Rb2OsBr5Cl (I4mm)
functional: r²SCAN+rVV10
Cl 3p orbital occupancy per atom: 5.4
occupied Cl 3p band centre relative to the VBM: -3.63 eV

Bi₂ZnFeO₆ (No. 99)
functional: r²SCAN+U
Bi 6s orbital occupancy per atom: 1.8
centroid of the occupied Bi 6s PDOS (EF = 0): -8.83 eV
Bi 6p orbital occupancy per atom: 1.3
centroid of the occupied Bi 6p PDOS (EF = 0): -3.80 eV
Zn 3d orbital occupancy per atom: 9.9
centroid of the occupied Zn 3d PDOS (EF = 0): -4.88 eV

RbAgGa₂Br₈ (No. 147)
functional: r²SCAN+rVV10
Ga 4p orbital occupancy per atom: 1.6
Br 4p orbital occupancy per atom: 5.4
occupied Br 4p band centre relative to the VBM: -2.02 eV

Ag₅Au₄Sn (No. 12)
functional: DFT (r2SCAN)
Ag 4d orbital occupancy per atom: 9.9
centroid of the occupied Ag 4d PDOS (EF = 0): -4.75 eV
Au 5d orbital occupancy per atom: 9.8
centroid of the occupied Au 5d PDOS (EF = 0): -4.39 eV
Sn 5s orbital occupancy per atom: 1.6
centroid of the occupied Sn 5s PDOS (EF = 0): -7.31 eV

Ir4Al8B (I41/acd)
functional: DFT (r2SCAN)
Ir 5d orbital occupancy per atom: 8.1
centroid of the occupied Ir 5d PDOS (EF = 0): -3.30 eV
Al 3p orbital occupancy per atom: 2.1
centroid of the occupied Al 3p PDOS (EF = 0): -3.85 eV
B 2p orbital occupancy per atom: 2.3
centroid of the occupied B 2p PDOS (EF = 0): -5.00 eV

BaCr₂Nb₂O₁₁ (No. 5)
functional: r²SCAN+U
Ba 5p orbital occupancy per atom: 5.9
occupied Ba 5p band centre relative to the VBM: -12.02 eV
Cr 3d orbital occupancy per atom: 3.9
occupied Cr 3d band centre relative to the VBM: -4.85 eV
Nb 4d orbital occupancy per atom: 2.5
occupied Nb 4d band centre relative to the VBM: -5.29 eV

Cs₃InBi₂ (No. 72)
functional: r²SCAN+rVV10
Cs 5p orbital occupancy per atom: 6.0
occupied Cs 5p band centre relative to the VBM: -9.77 eV
In 5s orbital occupancy per atom: 1.2
occupied In 5s band centre relative to the VBM: -4.86 eV
In 5p orbital occupancy per atom: 1.9
Bi 6s orbital occupancy per atom: 1.7

KSn (I41/acd)
functional: DFT (r2SCAN)
K 3p orbital occupancy per atom: 6.0
occupied K 3p band centre relative to the VBM: -15.17 eV
Sn 5s orbital occupancy per atom: 1.6
occupied Sn 5s band centre relative to the VBM: -6.23 eV
Sn 5p orbital occupancy per atom: 3.0
occupied Sn 5p band centre relative to the VBM: -1.42 eV

Pd6Ga2B (Fm-3m)
functional: DFT (r2SCAN)
B 2p orbital occupancy per atom: 2.2
centroid of the occupied B 2p PDOS (EF = 0): -5.98 eV

Fr₂PuO₅ (No. 123)
functional: r²SCAN+U
Pu 6d orbital occupancy per atom: 1.7
centroid of the occupied Pu 6d PDOS (EF = 0): -3.79 eV
Pu 5f orbital occupancy per atom: 4.9
centroid of the occupied Pu 5f PDOS (EF = 0): -2.11 eV
O 2p orbital occupancy per atom: 4.5
centroid of the occupied O 2p PDOS (EF = 0): -2.36 eV

RbTl₂YI₆ (No. 146)
functional: r²SCAN+rVV10
I 5p orbital occupancy per atom: 5.4
occupied I 5p band centre relative to the VBM: -1.41 eV

Rb₃KCu₂Sb₂ (No. 6)
functional: r²SCAN+rVV10
Rb 4p orbital occupancy per atom: 6.0
occupied Rb 4p band centre relative to the VBM: -12.14 eV
K 3p orbital occupancy per atom: 6.0
occupied K 3p band centre relative to the VBM: -14.91 eV
Cu 3d orbital occupancy per atom: 9.8
occupied Cu 3d band centre relative to the VBM: -1.84 eV

La₂MgZn (No. 123)
functional: DFT (r2SCAN)
La 5d orbital occupancy per atom: 2.7
centroid of the occupied La 5d PDOS (EF = 0): -1.28 eV
La 4f orbital occupancy per atom: 0.1
centroid of the occupied La 4f PDOS (EF = 0): -0.77 eV
Zn 3d orbital occupancy per atom: 9.9
centroid of the occupied Zn 3d PDOS (EF = 0): -7.12 eV

MnIrSb₆ (No. 12)
functional: r²SCAN+rVV10
Mn 3d orbital occupancy per atom: 5.7
centroid of the occupied Mn 3d PDOS (EF = 0): -3.12 eV
Ir 5d orbital occupancy per atom: 8.2
centroid of the occupied Ir 5d PDOS (EF = 0): -3.36 eV
Sb 5s orbital occupancy per atom: 1.7
centroid of the occupied Sb 5s PDOS (EF = 0): -9.69 eV

Rb₃FeS₃ (No. 64)
functional: r²SCAN+rVV10
Rb 4p orbital occupancy per atom: 6.0
occupied Rb 4p band centre relative to the VBM: -10.72 eV
Fe 3d orbital occupancy per atom: 6.2
occupied Fe 3d band centre relative to the VBM: -3.59 eV
S 3p orbital occupancy per atom: 5.1
occupied S 3p band centre relative to the VBM: -1.63 eV

Cs₂AcNp₃O₁₂ (No. 12)
functional: r²SCAN+U
Cs 5p orbital occupancy per atom: 5.9
occupied Cs 5p band centre relative to the VBM: -6.38 eV
Ac 6d orbital occupancy per atom: 0.9
occupied Ac 6d band centre relative to the VBM: -2.79 eV
Ac 5f orbital occupancy per atom: 0.4
occupied Ac 5f band centre relative to the VBM: -2.03 eV

Ba₄MgZn₃ (No. 123)
functional: DFT (r2SCAN)
Ba 5p orbital occupancy per atom: 6.0
centroid of the occupied Ba 5p PDOS (EF = 0): -14.15 eV
Zn 3d orbital occupancy per atom: 10
centroid of the occupied Zn 3d PDOS (EF = 0): -7.17 eV

MnCoAs (No. 62)
functional: DFT (r2SCAN)
Mn 3d orbital occupancy per atom: 5.6
centroid of the occupied Mn 3d PDOS (EF = 0): -3.10 eV
Co 3d orbital occupancy per atom: 8.0
centroid of the occupied Co 3d PDOS (EF = 0): -1.93 eV
As 4s orbital occupancy per atom: 1.6
centroid of the occupied As 4s PDOS (EF = 0): -12.70 eV

NiCoP₂O₇ (No. 5)
functional: r²SCAN+U
O 2p orbital occupancy per atom: 5.1
occupied O 2p band centre relative to the VBM: -3.63 eV

Rb₂AgAuCl₆ (No. 139)
functional: r²SCAN+rVV10
Rb 4p orbital occupancy per atom: 6.0
occupied Rb 4p band centre relative to the VBM: -10.12 eV
Ag 4d orbital occupancy per atom: 9.7
occupied Ag 4d band centre relative to the VBM: -3.27 eV
Au 5d orbital occupancy per atom: 9.1
occupied Au 5d band centre relative to the VBM: -4.28 eV

CsTlPbBi₂ (No. 119)
functional: r²SCAN+rVV10
Cs 5p orbital occupancy per atom: 6.0
centroid of the occupied Cs 5p PDOS (EF = 0): -9.77 eV
Tl 6s orbital occupancy per atom: 1.7
centroid of the occupied Tl 6s PDOS (EF = 0): -5.92 eV
Tl 6p orbital occupancy per atom: 1.6
Pb 6s orbital occupancy per atom: 1.8

In2Bi (Fmmm)
functional: r²SCAN+rVV10
In 5s orbital occupancy per atom: 1.4
centroid of the occupied In 5s PDOS (EF = 0): -4.44 eV
In 5p orbital occupancy per atom: 1.6
Bi 6s orbital occupancy per atom: 1.8
centroid of the occupied Bi 6s PDOS (EF = 0): -10.69 eV
Bi 6p orbital occupancy per atom: 3.0

BaCaZn₂Si₂ (No. 164)
functional: DFT (r2SCAN)
Ba 5p orbital occupancy per atom: 6.0
centroid of the occupied Ba 5p PDOS (EF = 0): -13.79 eV
Zn 3d orbital occupancy per atom: 10
centroid of the occupied Zn 3d PDOS (EF = 0): -7.56 eV
Si 3p orbital occupancy per atom: 4.2
centroid of the occupied Si 3p PDOS (EF = 0): -2.05 eV

Rb₂ZnCl₄ (No. 62)
functional: r²SCAN+rVV10
Rb 4p orbital occupancy per atom: 6.0
occupied Rb 4p band centre relative to the VBM: -8.63 eV
Zn 3d orbital occupancy per atom: 10
occupied Zn 3d band centre relative to the VBM: -4.80 eV
Cl 3p orbital occupancy per atom: 5.7
occupied Cl 3p band centre relative to the VBM: -1.15 eV

BaZr(PO₄)₂ (No. 147)
functional: DFT (r2SCAN)
O 2p orbital occupancy per atom: 5.0
occupied O 2p band centre relative to the VBM: -2.51 eV

TiPt₉Al₂ (No. 123)
functional: DFT (r2SCAN)
Ti 3d orbital occupancy per atom: 2.8
centroid of the occupied Ti 3d PDOS (EF = 0): -3.09 eV
Pt 5d orbital occupancy per atom: 8.9
centroid of the occupied Pt 5d PDOS (EF = 0): -3.73 eV
Al 3p orbital occupancy per atom: 2.1
centroid of the occupied Al 3p PDOS (EF = 0): -5.08 eV

BaAuZn (No. 71)
functional: DFT (r2SCAN)
Ba 5p orbital occupancy per atom: 6.0
centroid of the occupied Ba 5p PDOS (EF = 0): -13.98 eV
Au 5d orbital occupancy per atom: 9.8
centroid of the occupied Au 5d PDOS (EF = 0): -4.60 eV
Zn 3d orbital occupancy per atom: 10
centroid of the occupied Zn 3d PDOS (EF = 0): -7.53 eV

BaEuAg2 (Pmn21)
functional: DFT (r2SCAN)
Ba 5p orbital occupancy per atom: 6.0
centroid of the occupied Ba 5p PDOS (EF = 0): -14.34 eV
Eu 5d orbital occupancy per atom: 1.6
centroid of the occupied Eu 5d PDOS (EF = 0): -1.87 eV
Eu 4f orbital occupancy per atom: 6.9
centroid of the occupied Eu 4f PDOS (EF = 0): -0.44 eV

EuCuOSe (P4/nmm)
functional: DFT (r2SCAN)
O 2p orbital occupancy per atom: 4.8
centroid of the occupied O 2p PDOS (EF = 0): -3.06 eV
Se 4p orbital occupancy per atom: 4.8
centroid of the occupied Se 4p PDOS (EF = 0): -3.39 eV

Rb₂CrPu₃O₁₂ (No. 12)
functional: r²SCAN+U
Pu 5f orbital occupancy per atom: 4.7
occupied Pu 5f band centre relative to the VBM: -2.19 eV
O 2p orbital occupancy per atom: 4.5
occupied O 2p band centre relative to the VBM: -2.88 eV

SbSe₂ (No. 166)
functional: r²SCAN+rVV10
Sb 5s orbital occupancy per atom: 1.8
centroid of the occupied Sb 5s PDOS (EF = 0): -9.18 eV
Sb 5p orbital occupancy per atom: 2.5
Se 4p orbital occupancy per atom: 4.4
centroid of the occupied Se 4p PDOS (EF = 0): -2.77 eV

Zr₃RhGa₃ (No. 63)
functional: DFT (r2SCAN)
Zr 4d orbital occupancy per atom: 3.0
centroid of the occupied Zr 4d PDOS (EF = 0): -1.73 eV
Rh 4d orbital occupancy per atom: 8.3
centroid of the occupied Rh 4d PDOS (EF = 0): -2.86 eV
Ga 4s orbital occupancy per atom: 1.1
centroid of the occupied Ga 4s PDOS (EF = 0): -7.00 eV